Computed values

Formula, Space group, Functional, Result
monoclinic Mo6MnTe6, "C2/m, #12", r2SCAN+rVV10, density of states at the Fermi level with spin-orbit coupling 0.12 per eV per atom
monoclinic Cu2Ba3Sb4, "C2/m, #12", r2SCAN+rVV10, density of states at the Fermi level with spin-orbit coupling 0.42 per eV per atom
trigonal Ba4Te2I3, "P-3m1, #164", r2SCAN+rVV10, density of states at the Fermi level with spin-orbit coupling 0.21 per eV per atom
tetragonal FeMnHf2, "P4/mmm, #123", r2SCAN, density of states at the Fermi level with spin-orbit coupling 1.03 per eV per atom; SOC-corrected cohesive energy 5.02 eV/atom
orthorhombic SnLaSi, "Cmcm, #63", r2SCAN, density of states at the Fermi level with spin-orbit coupling 0.43 per eV per atom
tetragonal Zn5AuPd2, "I4/mmm, #139", r2SCAN, density of states at the Fermi level with spin-orbit coupling 0.29 per eV per atom
Li8AuCd3, Cm, r2SCAN, density of states at the Fermi level with spin-orbit coupling 0.35 per eV per atom
monoclinic Pd3YSb2, "C2/m, #12", r2SCAN, density of states at the Fermi level with spin-orbit coupling 0.35 per eV per atom
monoclinic WTa2, "C2/m, #12", r2SCAN, density of states at the Fermi level with spin-orbit coupling 0.92 per eV per atom; SOC-corrected cohesive energy 7.60 eV/atom
tetragonal SnCuTi2, "P4/mmm, #123", r2SCAN, density of states at the Fermi level with spin-orbit coupling 0.28 per eV per atom
tetragonal Sn3AuPd4Ba2, "P-4m2, #115", r2SCAN, density of states at the Fermi level with spin-orbit coupling 0.55 per eV per atom
tetragonal GaPt5Fe4, "P4/mmm, #123", r2SCAN, density of states at the Fermi level with spin-orbit coupling 0.52 per eV per atom